First-principles data

| crystal | space group | theory | remark | result |
|---|---|---|---|---|
| TiW2 | #65 | OFR2 | - | density of states within about 0.2 eV of the Fermi energy 1.133 states/eV per atom |
| SnCGeSi5 | #25 | DFT-PBEsol | - | density of states within about 0.2 eV of the Fermi energy 0.087 states/eV per atom |
| Al3CuNi2Y3 | #189 | DFT-PBEsol | - | density of states within about 0.2 eV of the Fermi energy 0.676 states/eV per atom; G_VRH 45.38 GPa; polycrystalline Young's modulus (Hill) 117.9 GPa; elastic tensor component C11 145.3 GPa; elastic tensor component C12 62.71 GPa; elastic tensor component C13 82.70 GPa |
| CrTiNa2Se4 | #10 | optB88-vdW | doubtful | density of states within about 0.2 eV of the Fermi energy 0.440 states/eV per atom |